Computed values

the gas-phase abstraction Ru(C2H5)Cp(CO)2 + H → Ru(CH3CH)Cp(CO)2 + H2 by ωB97M-V//ωB97X-D3(BJ) (remark: this method missed its lab check on activation energies) → activation enthalpy ΔH‡ at 298 K for the doublet pathway from isolated reactants 13.3 kJ/mol